With ωB97M-V//r2SCAN+rVV10, we obtain for the reaction O-HfCl3* + H → O-HfCl2* + HCl (ligand's removal by a hydrogen atom; following O-H* + HfCl4 → O-HfCl3* + HCl; the grafted Hf is bonded to one O and one OH of the surface) on α-cristobalite SiO2(101) with 4.9 single silanols per nm² (1.63 nm² cell) (remark: not checked against measurements) a reaction energy (from the separated reactants to the separated products) of 0.82 eV, a reaction energy (from the separated reactants to the separated products, at the best site found) of 0.74 eV, a reaction energy (from the separated reactants to the adsorbed products, before desorption) of 0.51 eV and a desorption energy of the gaseous product of 0.31 eV.